First-principles data

transition-state theory on optB88-vdW//r2SCAN+rVV10 gives the reaction Mo(CO)6 → Mo(CO)5* + CO at a full inhibitor layer of methanesulfonic acid (bound by MeSO3H + NH2* → CH3SO3* + NH3; 3.4 per nm²), less one molecule per cell, on amorphous Si3N4 surface with 4.3 NH2 nm⁻² and 4.3 NH nm⁻² (A = 1.16 nm², P = 10 Pa) (remark: not checked against measurements; its edge-sharing tetrahedra may be unusually reactive; one patch of a glass that a learned potential made; the slab has a lower form; with estimated vibrations) an Arrhenius activation energy referenced to the adsorbed state at 250 °C of 1.49 eV, a log10(k/s⁻¹) from the adsorbed state at 250 °C of -2.3, a log10 of the back-reaction rate constant in s⁻¹ at 250 °C of 7.5 and a log10 of the reactive sticking probability at 250 °C of -11.5.
transition-state theory on r2SCAN+rVV10 predicts that the reaction Mo(CO)6 → Mo(CO)5* + CO at a full inhibitor layer of CF3COOH (bound by CF3COOH + OH* → C2O2F3* + H2O; 3.4 per nm²), less one molecule per cell, on amorphous SiO2 surface with an OH density of 4.1 nm⁻² (A = 1.45 nm², P = 10 Pa) (remark: not checked against measurements; one patch of a glass that a learned potential made; the slab has a lower form; with estimated vibrations) has an Arrhenius activation energy referenced to the adsorbed state at 250 °C of 1.42 eV, a log10 A (s⁻¹), reaction from the adsorbed state, 250 °C of 12.3, a log10(k/s⁻¹) from the adsorbed state at 250 °C of -1.4, a log10 of the back-reaction rate constant in s⁻¹ at 250 °C of 8.1, an E_a for desorption of the gaseous product (Arrhenius, 250 °C) of 0.12 eV and a log10 of the frequency factor for desorption of the gaseous product in s⁻¹ at 250 °C of 13.5.
transition-state theory on rev-vdW-DF2//r2SCAN+rVV10 gives the reaction Mo(MeCp)(CO)2(NO) → Mo(MeCp)(CO)(NO)* + CO (Mo(MeCp)(CO)2(NO) = dicarbonyl(methylcyclopentadienyl)(nitrosyl)molybdenum) at a full inhibitor layer of bis(dimethylamino)dimethylsilane (bound by SiMe2(NMe2)2 + H* → SiC4H12N* + C2H7N; 1.8 per nm²), less one molecule per cell, on amorphous Al2O3 surface with an OH density of 7.2 nm⁻² (A = 1.11 nm², P = 10 Pa) (remark: not checked against measurements; an unconfirmed saddle; one patch of a glass that a learned potential made; the slab has a lower form; with estimated vibrations) an Arrhenius activation energy referenced to the adsorbed state at 250 °C of 1.43 eV, a log10(k/s⁻¹) from the adsorbed state at 250 °C of -0.7, a log10 of the back-reaction rate constant in s⁻¹ at 250 °C of 5.9 and a log10 of the reactive sticking probability at 250 °C of -11.9.
transition-state theory on r2SCAN+rVV10 gives the reaction SiMe2Cl2 → C2H5Cl2Si* + H* (by C-H scission; SiMe2Cl2 = dichlorodimethylsilane) on clean (0001) facet of Ru (A = 1.01 nm², P = 10 Pa) (remark: this method missed its lab check on sticking probabilities) an Arrhenius activation energy referenced to the adsorbed state at 250 °C of 0.31 eV, a log10 A (s⁻¹), reaction from the adsorbed state, 250 °C of 12.0, a log10(k/s⁻¹) from the adsorbed state at 250 °C of 9.0, a log10 of the back-reaction rate constant in s⁻¹ at 250 °C of 3.4 and a log10 of the reactive sticking probability at 250 °C of -0.1.